DFT results

| formula | case | method | remark | result |
|---|---|---|---|---|
| amorphous InGaZnO4 (cooled at 270 K/ps) | O atom (neighbours Ga at 1.84 Å (which has 4 O), Ga at 1.90 Å (5 O), In at 2.13 Å (4 O); 3.03 Å from the defect) at interstitial H (charge -1; as H on metal; nearest metals In at 1.7 Å, Zn at 3.0 Å, Ga at 3.2 Å, Zn at 3.4 Å and Zn at 3.5 Å) | LAK ΔSCF on r2SCAN geometries | not checked against measurements; a learned potential made the glass; usually not the lowest form at this charge; without the cell's charged background, about 0.2 eV higher per unit of positive charge | core-level O 1s binding-energy shift (relative to its element's mean in the defect-free film) -0.44 eV |
| dried a-SiO2 slab with a free OH coverage of 1.4 nm⁻² and strained Si exposed at the surface | O atom (bonded to H and C; donating an H bond to O) of intact adsorbed EtCOOH, adsorbed at a surface density of 0.69 × 10¹⁴ per cm² | HSE06 ΔSCF on r2SCAN+rVV10 geometries | not checked against measurements; one small patch, and a learned potential made the glass; the surface is metastable, as it has a lower form; at best metastable, as a reacted form is lower | core-level O 1s binding-energy shift (relative to O bonded to H and C in gaseous EtCOOH) -0.13 eV |